Simulation summary

Task: estimate the DFT (PBEsol) result for RbReN2F2 [C2/c] (remark: doubtful).
Answer: mean electronic dielectric constant ε∞ 6.522

Task: estimate the DFT (r2SCAN) result for dhcp Al.
Answer: density of states within about 0.2 eV of the Fermi energy 0.365 states/eV per atom and Fermi-surface average of vF 13.59 10⁵ m/s